{"formula": "La5Cu4Zn", "sg": "P4/mmm", "xc": "r2SCAN+rVV10", "D(E) averaged from about 0.2 eV below to about 0.2 eV above E_F [states/eV per atom]": 0.862}
{"formula": "MgInAl", "sg": "P4/nmm", "case": "(100) surface, 6.2 Å thin film", "xc": "DFT-LDA", "remark": "doubtful", "D(E) averaged from about 0.2 eV below to about 0.2 eV above E_F [states/eV per atom]": 0.445}
{"formula": "aluminium (Al)", "case": "(001) slab, ≈12 Å thick, Al → Ni substitution at the outermost Al sites", "xc": "DFT (PBEsol)", "D(E) averaged from about 0.2 eV below to about 0.2 eV above E_F [states/eV per atom]": 0.565}
{"formula": "MgLaPdSi2", "sg": "I-4m2", "case": "(100) surface, 10.4 Å thin film", "xc": "TASK", "D(E) averaged from about 0.2 eV below to about 0.2 eV above E_F [states/eV per atom]": 0.315}
{"formula": "Ti2VSi3", "sg": "Amm2", "case": "(010) surface, 3.7 Å thin film", "xc": "DFT (PBEsol)", "remark": "doubtful", "D(E) averaged from about 0.2 eV below to about 0.2 eV above E_F [states/eV per atom]": 0.962, "maximum atom-resolved spin moment [μB]": 0.525, "DOS spin polarization near E_F [%]": -8.87}
{"formula": "Co3Ag2Cu2", "sg": "R3m", "case": "(11-20) surface, 3.9 Å thin film", "xc": "r2SCAN meta-GGA", "D(E) averaged from about 0.2 eV below to about 0.2 eV above E_F [states/eV per atom]": 0.441, "DOS spin polarization near E_F [%]": -46.70, "maximum atom-resolved spin moment [μB]": 2.114}
{"formula": "MgHfZn", "sg": "P4/nmm", "case": "(100) surface, 9.6 Å film", "xc": "r2SCAN meta-GGA", "D(E) averaged from about 0.2 eV below to about 0.2 eV above E_F [states/eV per atom]": 0.577}
{"formula": "Zr2CuZn6", "case": "(0001) film, about 11 Å thick (on the ordered crystal's own axes), with Mg for the outermost Zn", "xc": "DFT (PBEsol)", "D(E) averaged from about 0.2 eV below to about 0.2 eV above E_F [states/eV per atom]": 0.875}
{"formula": "Sc2Pt5Zn", "case": "(100) film, about 8 Å thick (on the ordered crystal's own axes), with Ir for the outermost Pt", "xc": "optB86b-vdW", "D(E) averaged from about 0.2 eV below to about 0.2 eV above E_F [states/eV per atom]": 0.538}
{"formula": "MgIrP", "sg": "Pnma", "case": "(100) surface, 9.5 Å film", "xc": "DFT-LDA", "D(E) averaged from about 0.2 eV below to about 0.2 eV above E_F [states/eV per atom]": 0.402}
{"formula": "Sr4Cu2Al3", "sg": "C2/m", "xc": "HSE06 hybrid DFT", "D(E) averaged from about 0.2 eV below to about 0.2 eV above E_F [states/eV per atom]": 0.510}
{"formula": "Fe5Ni", "sg": "C2/m", "xc": "r2SCAN meta-GGA", "remark": "not the ground state", "D(E) averaged from about 0.2 eV below to about 0.2 eV above E_F [states/eV per atom]": 0.736, "DOS spin polarization near E_F [%]": -65.51, "maximum atom-resolved spin moment [μB]": 2.622}
{"formula": "ZrAsS", "sg": "Immm", "case": "(100) surface, 3.6 Å thin film", "xc": "r2SCAN+SOC", "D(E) averaged from about 0.2 eV below to about 0.2 eV above E_F [states/eV per atom]": 0.130}
{"formula": "NiZrGeAs", "sg": "P4/nmm", "case": "(100) surface, 3.7 Å thin film", "xc": "r2SCAN meta-GGA", "remark": "doubtful", "D(E) averaged from about 0.2 eV below to about 0.2 eV above E_F [states/eV per atom]": 0.483}
{"formula": "Pd2NiGe4", "sg": "R-3m", "xc": "HSE06 hybrid DFT", "D(E) averaged from about 0.2 eV below to about 0.2 eV above E_F [states/eV per atom]": 0.300}
{"formula": "Ta5Mo4Co", "sg": "P4/mmm", "xc": "DFT (PBEsol)", "D(E) averaged from about 0.2 eV below to about 0.2 eV above E_F [states/eV per atom]": 0.700, "G_VRH [GPa]": 82.65, "Young's modulus (Voigt–Reuss–Hill average) [GPa]": 222.8, "elastic stiffness coefficient c11 [GPa]": 405.1, "elastic stiffness coefficient c12 [GPa]": 170.2, "elastic stiffness coefficient c13 [GPa]": 161.3}
{"formula": "VIr3", "sg": "P63/mmc", "case": "(0001) surface, 4.3 Å thin film", "xc": "HSE06 hybrid DFT", "D(E) averaged from about 0.2 eV below to about 0.2 eV above E_F [states/eV per atom]": 0.941}
{"formula": "Y2CuGa", "sg": "Fm-3m", "case": "(110) surface, 12.3 Å thin film", "xc": "optB88-vdW", "remark": "doubtful", "D(E) averaged from about 0.2 eV below to about 0.2 eV above E_F [states/eV per atom]": 0.728}
{"formula": "Mg4GaSn", "case": "(101) film, about 11 Å thick ({111} on the underlying cubic axes), with Al for the outermost Mg", "xc": "r2SCAN meta-GGA", "remark": "doubtful", "D(E) averaged from about 0.2 eV below to about 0.2 eV above E_F [states/eV per atom]": 0.355}
{"formula": "ScPtGe", "sg": "Pnma", "case": "(001) surface, 3.7 Å film", "xc": "r2SCAN meta-GGA", "D(E) averaged from about 0.2 eV below to about 0.2 eV above E_F [states/eV per atom]": 0.610}
{"formula": "WRuNi2", "sg": "I-4m2", "xc": "DFT-LDA", "D(E) averaged from about 0.2 eV below to about 0.2 eV above E_F [states/eV per atom]": 0.898, "mean magnitude of the group velocity on the Fermi surface [10⁵ m/s]": 2.768}
{"formula": "Hf5MoFe4", "sg": "P4/mmm", "case": "(110) surface, 6.6 Å thin film", "xc": "DFT (PBEsol)", "D(E) averaged from about 0.2 eV below to about 0.2 eV above E_F [states/eV per atom]": 1.225, "DOS spin polarization near E_F [%]": -31.08, "maximum atom-resolved spin moment [μB]": 1.365}
{"formula": "Rb3O4F", "sg": "I4/mmm", "case": "(100) surface, 6.1 Å thin film", "xc": "HSE06 hybrid DFT", "D(E) averaged from about 0.2 eV below to about 0.2 eV above E_F [states/eV per atom]": 0.506}
{"formula": "YZrZn2", "sg": "P4/mmm", "xc": "r2SCAN+SOC", "D(E) averaged from about 0.2 eV below to about 0.2 eV above E_F [states/eV per atom]": 0.737, "mean magnitude of the group velocity on the Fermi surface [10⁵ m/s]": 2.589}